First-principles data

- Na2NiCl4 (I41/amd), no spin: DFT (PBEsol) relative energy E<sub>rel</sub> (FM-initialized state taken as zero) 380.9 meV per Ni atom
- orthorhombic Pd<sub>2</sub>Ni<sub>3</sub> (Immm, no. 71), no spin: DFT-LDA (remark: doubtful: it includes the strain energy of another functional's geometry) relative energy E<sub>rel</sub> (FM-initialized state taken as zero) -9.06 meV per Ni atom
- cubic Ag<sub>3</sub>CdNiSe<sub>4</sub> (P-43m, no. 215), spins alternating (001) planes: RPBE (remark: doubtful) relative energy E<sub>rel</sub> (FM-initialized state taken as zero) 22.98 meV per Ni atom
- NiWO4 (Cmmm), spins alternating (001) planes: DFT-LDA (remark: doubtful: it includes the strain energy of another functional's geometry) relative energy E<sub>rel</sub> (FM-initialized state taken as zero) 39.78 meV per Ni atom
- orthorhombic PdNi<sub>2</sub> (Immm, no. 71), no spin: r2SCAN meta-GGA (remark: doubtful: it includes the strain energy of another functional's geometry) relative energy E<sub>rel</sub> (FM-initialized state taken as zero) 158.7 meV per Ni atom
- hcp nickel (P6<sub>3</sub>/mmc, no. 194), no spin: DFT (PBE) (remark: doubtful: it includes the strain energy of another functional's geometry) relative energy E<sub>rel</sub> (FM-initialized state taken as zero) 59.30 meV per Ni atom
- Pd2NiCd (Pmm2), no spin: DFT (PBE) (remark: doubtful: it includes the strain energy of another functional's geometry) relative energy E<sub>rel</sub> (FM-initialized state taken as zero) 11.10 meV per Ni atom